DFT results

## BiRhF6 (R-3, No. 148), Hf incorporated on the Bi sublattice, site fraction 1/4
r²SCAN results
net magnetic moment of the simulation cell (spin only): 1 μB
largest local magnetic moment (spin contribution): 0.264 μB